Computed values

We ran r2SCAN on Y₅Ru₄Sn (P4/mmm, #123) and found that its electrons per atom (filled shells, Y 4d) is 2.0, its band centre from the Fermi level (filled shells, Y 4d) is -1.89 eV, its electrons per atom (filled shells, Ru 4d) is 7.5, its band centre from the Fermi level (filled shells, Ru 4d) is -1.51 eV, its electrons per atom (filled shells, Sn 5s) is 1.4 and its band centre from the Fermi level (filled shells, Sn 5s) is -7.59 eV.

When RbHg₂InS₄ (I222, #23) is calculated with r2SCAN+rVV10, the electrons per atom (filled shells, Rb 4p) is 6.0, the band centre from the valence band top (filled shells, Rb 4p) is -9.30 eV, the electrons per atom (filled shells, Hg 5d) is 9.9, the band centre from the valence band top (filled shells, Hg 5d) is -6.15 eV, the electrons per atom (filled shells, In 5s) is 1.0 and the band centre from the valence band top (filled shells, In 5s) is -5.77 eV.

We ran r2SCAN+rVV10 on K₃LaU₂Te₆ (C2/m, #12) and found that its electrons per atom (filled shells, U 5f) is 3.2, its band centre from the valence band top (filled shells, U 5f) is -0.22 eV, its electrons per atom (filled shells, Te 5s) is 1.7, its band centre from the valence band top (filled shells, Te 5s) is -10.99 eV, its electrons per atom (filled shells, Te 5p) is 4.7 and its band centre from the valence band top (filled shells, Te 5p) is -2.60 eV.

We ran r2SCAN+U on Ra₂UO₄ (Pbam, #55) and found that its electrons per atom (filled shells, U 6d) is 1.5, its band centre from the valence band top (filled shells, U 6d) is -4.52 eV, its electrons per atom (filled shells, U 5f) is 2.8, its band centre from the valence band top (filled shells, U 5f) is -1.27 eV, its electrons per atom (filled shells, O 2p) is 5.0 and its band centre from the valence band top (filled shells, O 2p) is -3.86 eV.